{"compound": "wurtzite Al0.75Sc0.25N with Zr on 6.25% of the cation sites and compensating vacancies on 2.08% of the cation sites", "system": "(0001) film at -2% biaxial strain, one quasi-random Al32Sc12Zr3N48 cell", "method": "r2SCAN", "remark": "the same calculation in r2SCAN+rVV10 missed its lab check", "ε∞ (E ⊥ c)": 5.00, "high-frequency dielectric constant parallel to the c axis": 5.26}
{"compound": "wurtzite AlN co-doped with Li (2.08% of cation sites) and Hf (4.17% of cation sites)", "system": "fully relaxed, single Al45Hf2LiN48 SQS", "method": "HSE06", "remark": "the same calculation in r2SCAN+rVV10 missed its lab check", "ε∞ (E ⊥ c)": 4.25, "high-frequency dielectric constant parallel to the c axis": 4.45}
{"compound": "wurtzite GaN with Ti on 18.8% of the cation sites and compensating vacancies on 6.25% of the cation sites", "system": "stress-free, one quasi-random Ga36Ti9N48 cell", "method": "r2SCAN", "remark": "the same calculation in r2SCAN+rVV10 missed its lab check", "ε∞ (E ⊥ c)": 5.76, "high-frequency dielectric constant parallel to the c axis": 6.00}
{"compound": "Cr-substituted wurtzite AlN (16.7% cation-site substitution)", "system": "fully relaxed, single Al40Cr8N48 SQS", "method": "HSE06", "remark": "the same calculation in r2SCAN+rVV10 missed its lab check", "ε∞ (E ⊥ c)": 5.12, "high-frequency dielectric constant parallel to the c axis": 5.12}
{"compound": "wurtzite AlN with Ca on 16.7% of the cation sites and Si on 16.7% of the cation sites", "system": "(0001) film at +1% biaxial strain, one quasi-random Al32Ca8Si8N48 cell", "method": "PBEsol", "remark": "the same calculation in r2SCAN+rVV10 missed its lab check", "ε∞ (E ⊥ c)": 4.92, "high-frequency dielectric constant parallel to the c axis": 5.04}
{"compound": "In-substituted wurtzite GaN (16.7% cation-site substitution)", "system": "(0001)-oriented film at +3% biaxial strain, single Ga40In8N48 special quasirandom structure", "method": "r2SCAN", "remark": "the same calculation in r2SCAN+rVV10 missed its lab check", "ε∞ (E ⊥ c)": 6.06, "high-frequency dielectric constant parallel to the c axis": 6.01}
{"compound": "wurtzite AlN with Si on 18.8% of the cation sites and compensating vacancies on 6.25% of the cation sites", "system": "stress-free, one quasi-random Al36Si9N48 cell", "method": "PBEsol", "remark": "the same calculation in r2SCAN+rVV10 missed its lab check", "ε∞ (E ⊥ c)": 4.54, "high-frequency dielectric constant parallel to the c axis": 4.75}
{"compound": "silicon-doped wurtzite Al0.67Sc0.33N (6.25% of the cation sites) with 2.08% compensating cation vacancies", "system": "fully relaxed, single Al28Sc16Si3N48 SQS", "method": "PBEsol", "remark": "the same calculation in r2SCAN+rVV10 missed its lab check", "ε∞ (E ⊥ c)": 5.43, "high-frequency dielectric constant parallel to the c axis": 5.71}